Relaxed structures from a DFT study of cleavage through a sheet of Hf on Mo sites in the (100) plane of Mo (Im-3m); 2.52 Hf per nm² or 1 per 4 primitive cells of the plane, neutral cell, cut between atomic planes 1.58 Å apart

They can include metastable forms, forms that only their symmetry keeps from distorting, and reference structures, such as a clean host or a free molecule. Many lattices were held, and may come from another functional. Learned potentials proposed many of the starting structures, and made any amorphous part.

A slab (1 Hf and 39 Mo atoms), relaxed in r2SCAN with the first 8 atoms held:
40
Lattice="6.3028 0 0 0 6.3028 0 0 0 26.7" pbc="T T F"
Mo 1.576 1.575 12.553
Mo 4.728 1.575 12.553
Mo 1.576 4.727 12.553
Mo 4.728 4.727 12.553
Mo 0.001 -0.001 14.128
Mo 3.152 -0.001 14.128
Mo 0.001 3.151 14.128
Mo 3.152 3.151 14.128
Mo 1.402 1.401 6.365
Mo 4.904 1.75 6.364
Mo 4.555 4.554 6.367
Mo 1.751 4.903 6.364
Mo 3.167 0.013 7.799
Mo 3.145 3.144 7.801
Mo 0.014 3.166 7.799
Mo 6.297 6.296 7.8
Mo 1.575 1.574 9.405
Mo 4.732 1.579 9.408
Mo 1.581 4.731 9.408
Mo 4.728 4.727 9.408
Mo 0.004 0.003 10.968
Mo 3.156 0.003 10.964
Mo 0.004 3.155 10.964
Mo 3.153 3.152 10.966
Mo 1.575 1.574 15.708
Mo 4.725 1.568 15.707
Mo 1.569 4.724 15.707
Mo 4.721 4.72 15.698
Mo 3.156 0.008 17.258
Mo 3.146 3.145 17.31
Mo 0.009 3.155 17.258
Mo 6.295 6.294 17.292
Mo 4.711 4.71 18.846
Mo 1.561 1.56 18.884
Mo 4.736 1.576 18.872
Mo 1.577 4.735 18.872
Mo 3.293 0.174 20.275
Mo 0.175 3.292 20.275
Mo 6.118 6.117 20.304
Hf 3.134 3.133 20.632

A periodic cell of the crystal with a sheet of the guest (HfMo39), relaxed in r2SCAN with its height free:
{"group": "P4/mmm", "cell": {"a": 6.303, "c": 15.819}, "sites": [["Hf", "1d", 0.5, 0.5, 0.5], ["Mo", "1b", 0, 0, 0.5], ["Mo", "2e", 0, 0.5, 0.5], ["Mo", "2g", 0, 0, 0.1003], ["Mo", "2g", 0, 0, 0.3004], ["Mo", "2h", 0.5, 0.5, 0.0994], ["Mo", "2h", 0.5, 0.5, 0.2991], ["Mo", "4i", 0, 0.5, 0.0997], ["Mo", "4i", 0, 0.5, 0.2988], ["Mo", "4j", 0.25, 0.25, 0], ["Mo", "8r", 0.2468, 0.2468, 0.398], ["Mo", "8r", 0.2501, 0.2501, 0.1991]]}
